{"compound": "ZrRhCuSi2", "space_group": "I-4m2", "system": "(100) surface, 3.7 Å film", "method": "SG4", "density of states within about 0.2 eV of the Fermi level [states/eV per atom]": 0.688}
{"compound": "Ag4Cu", "space_group": "P4/nmm", "system": "(100) surface plane, 5.7 Å thin film", "method": "DFT (PBEsol)", "density of states within about 0.2 eV of the Fermi level [states/eV per atom]": 0.332}
{"compound": "CaZn2GaAl", "system": "(100) film, about 10 Å thick ({100} on the underlying tetragonal axes), with Cd for the outermost Al", "method": "r2SCAN meta-GGA", "density of states within about 0.2 eV of the Fermi level [states/eV per atom]": 0.475}
{"compound": "Sc2Mn2CSi2", "space_group": "I4/mmm", "system": "(100) surface plane, 7.5 Å thin film", "method": "r2SCAN meta-GGA", "density of states within about 0.2 eV of the Fermi level [states/eV per atom]": 0.601, "spin polarisation near the Fermi level [%]": -19.10, "largest spin moment on one atom [μB]": 3.288}
{"compound": "Zr2Ti3Ge4", "space_group": "P2_1/c", "system": "(010) surface plane, 3.4 Å thin film", "method": "r2SCAN+D3(BJ)-ATM", "density of states within about 0.2 eV of the Fermi level [states/eV per atom]": 1.049}
{"compound": "Ti4AuC2As", "space_group": "P-6m2", "system": "(11-20) surface, 7.7 Å film", "method": "r2SCAN meta-GGA", "density of states within about 0.2 eV of the Fermi level [states/eV per atom]": 0.582}
{"compound": "HfPdZn4", "space_group": "P4/mmm", "system": "(110) surface plane, 10.6 Å thin film", "method": "r2SCAN+SOC", "density of states within about 0.2 eV of the Fermi level [states/eV per atom]": 0.497}
{"compound": "CaCu2Al", "space_group": "P63/mmc", "system": "(10-10) surface, 3.6 Å film", "method": "N12", "density of states within about 0.2 eV of the Fermi level [states/eV per atom]": 0.549}
{"compound": "L12 UIr3", "system": "(111) surface plane, 6.9 Å thin film", "method": "MVS", "density of states within about 0.2 eV of the Fermi level [states/eV per atom]": 1.300}
{"compound": "Hf2TaSe3Te3", "space_group": "Cm", "system": "isolated sheet, 1 monolayer", "method": "r2SCAN+D3(BJ)-ATM+SOC", "density of states within about 0.2 eV of the Fermi level [states/eV per atom]": 0.383}
{"compound": "IrRhIn2", "space_group": "Fm-3m", "system": "(110) surface plane, 11.3 Å thin film", "method": "HISS+SOC", "density of states within about 0.2 eV of the Fermi level [states/eV per atom]": 0.332}
{"compound": "W2MoGe2Si4", "space_group": "I4mm", "method": "r2SCAN+SOC", "density of states within about 0.2 eV of the Fermi level [states/eV per atom]": 0.088}
{"compound": "RuNi4Ga5", "space_group": "P4/mmm", "system": "(110) surface plane, 6.2 Å thin film", "method": "r2SCAN meta-GGA", "density of states within about 0.2 eV of the Fermi level [states/eV per atom]": 0.547}
{"compound": "BaCaZn", "space_group": "P4/nmm", "system": "(110) surface, 8.1 Å film", "method": "HSE06 hybrid DFT", "density of states within about 0.2 eV of the Fermi level [states/eV per atom]": 0.861}
{"compound": "SrNi2In2", "space_group": "C2/m", "system": "(110) surface plane, 11.4 Å thin film", "method": "HISS", "density of states within about 0.2 eV of the Fermi level [states/eV per atom]": 0.420}
{"compound": "MgPdGa", "space_group": "P-62m", "system": "(10-10) surface plane, 21.3 Å thin film", "method": "DFT-LDA", "density of states within about 0.2 eV of the Fermi level [states/eV per atom]": 0.355}
{"compound": "MgNi2Si2", "system": "film with its surfaces parallel to the (100) planes, thickness t ≈ 11 Å (ordered-cell indices), In substitution at the outermost Mg sites", "method": "HSE06 hybrid DFT", "density of states within about 0.2 eV of the Fermi level [states/eV per atom]": 0.297}
{"compound": "In3SnBi", "space_group": "C2/m", "system": "(110) surface, 8.3 Å film", "method": "TASK", "density of states within about 0.2 eV of the Fermi level [states/eV per atom]": 0.290}
{"compound": "HfNiP", "space_group": "P6_3/mmc", "method": "HSE06 hybrid DFT", "density of states within about 0.2 eV of the Fermi level [states/eV per atom]": 0.368}
{"compound": "Sc2RuNi", "space_group": "P4/mmm", "method": "HSE06 hybrid DFT", "density of states within about 0.2 eV of the Fermi level [states/eV per atom]": 0.306}
{"compound": "TiCo", "space_group": "Pnma", "method": "r2SCAN+rVV10", "density of states within about 0.2 eV of the Fermi level [states/eV per atom]": 0.875}
{"compound": "ZrTiN", "space_group": "C2/m", "system": "(010) surface, 6.3 Å film", "method": "DFT (PBEsol)", "density of states within about 0.2 eV of the Fermi level [states/eV per atom]": 0.959}
{"compound": "ScHf2Rh4Zn", "space_group": "R-3m", "system": "(10-10) surface plane, 6.4 Å thin film", "method": "HSE06 hybrid DFT", "density of states within about 0.2 eV of the Fermi level [states/eV per atom]": 0.414}
{"compound": "VRuCoGa", "space_group": "P4mm", "system": "(110) surface, 8.4 Å film", "method": "MVS", "density of states within about 0.2 eV of the Fermi level [states/eV per atom]": 0.565, "spin polarisation near the Fermi level [%]": -6.23, "largest spin moment on one atom [μB]": 0.838}